Computed values

ordered Al0.5In0.5GaNAs in Pm, No. 6 by optB88-vdW (remark: doubtful: it includes the strain energy of another functional's geometry) -> mixing enthalpy with respect to Pmc21 InGaNAs and Pmc21 AlGaNAs 27.97 meV/atom